CuInW2O8 (copper indium tungsten oxide) [P2, #3], ε_[001] = -1%, uniaxial; PBE (remark: doubtful); directional harmonic mean hole mass ⟨1/mh*⟩⁻¹: 3.004 m_0
Ga2TeSe [P-6m2, #187], P-6m2 ordered phase, 5% dissimilar pairs; r²SCAN+rVV10; directional harmonic mean hole mass ⟨1/mh*⟩⁻¹: 0.208 m_0